DFT results

MgO (Fm-3m), Ga on Mg's site next to Ti on Mg's site, charge -1, spin 1, about C2v symmetry, nucleus: Ti with 6 O at 2.16 to 2.28 Å, part of the defect and with the most spin by r2SCAN on HSE06 geometries (remark: transition-metal guests' couplings missed their lab check; the orbital term is left out, and may be large; in a test radical the isotropic part was over 25% off the all-electron value) => ⁴⁷Ti anisotropic hyperfine coupling b (A∥ = a + 2b) -6.67 MHz
monoclinic HfO2 (P21/c), Si on Hf's site next to Ti on Hf's site, charge -1, spin 1/2, about C1 symmetry, nucleus: Ti with 7 O at 2.01 to 2.33 Å and 1 Si at 2.83 Å, part of the defect and with the most spin by r2SCAN on HSE06 geometries (remark: transition-metal guests' couplings missed their lab check; the orbital term is left out, and may be large; in a test radical the isotropic part was over 25% off the all-electron value) => ⁴⁷Ti anisotropic hyperfine coupling b (A∥ = a + 2b) 15.5 MHz
4H-SiC (P63mc), nearest-neighbor P_C–Ti_Si pair, 4H polytype, charge 0, spin 1/2, on the quasi-cubic site of C and the quasi-cubic site of Si, about Cs symmetry, nucleus: Ti with 4 C at 1.97 to 2.40 Å, 1 P at 2.36 Å and 1 Si at 2.63 Å, part of the defect and with the most spin by HSE06 hybrid DFT (remark: transition-metal guests' couplings missed their lab check; not fully relaxed; the orbital term is left out, and may be large) => ⁴⁷Ti anisotropic hyperfine coupling b (A∥ = a + 2b) 11.4 MHz
monoclinic ZrO2, nearest-neighbor N_O–Ti_Zr pair, charge +2, spin 1/2, on the O site with 3 Zr at a mean 2.09 Å, about C1 symmetry, nucleus: Ti with 6 O at 1.92 to 2.28 Å and 1 N at 2.02 Å, part of the defect, 2.02 Å from the atom with the most spin by DD-PBE0 on HSE06 geometries (remark: transition-metal guests' couplings missed their lab check; the orbital term is left out, and may be large) => ⁴⁷Ti anisotropic hyperfine coupling b (A∥ = a + 2b) -0.46 MHz
HfSiO4 (I41/amd), Ti on Hf's site next to a vacancy of O, charge +1, spin 1/2, about Cs symmetry, nucleus: Ti with 7 O at 2.02 to 2.50 Å, part of the defect and with the most spin by r2SCAN on HSE06 geometries (remark: transition-metal guests' couplings missed their lab check; the orbital term is left out, and may be large; in a test radical the isotropic part was over 25% off the all-electron value) => ⁴⁷Ti anisotropic hyperfine coupling b (A∥ = a + 2b) 15.2 MHz
cubic Y2O3 (Ia-3), Ti_Y, charge 0, spin 1/2, on the Y site with 6 O at a mean 2.28 Å, about S6 symmetry, nucleus: Ti with 6 O at 2.14 to 2.16 Å, part of the defect and with the most spin by HSE06 hybrid DFT (remark: transition-metal guests' couplings missed their lab check; the orbital term is left out, and may be large) => ⁴⁷Ti anisotropic hyperfine coupling b (A∥ = a + 2b) -16.6 MHz
rutile TiO2 (P42/mnm), Al on Ti's site next to interstitial H, charge -1, spin 1/2, about C1 symmetry, nucleus: Ti with 6 O at 1.87 to 2.05 Å, 2.89 Å from the atom with the most spin by HSE06 hybrid DFT (remark: hardly checked against measurements for such a metal; the orbital term is left out, and may be large) => ⁴⁷Ti anisotropic hyperfine coupling b (A∥ = a + 2b) -0.89 MHz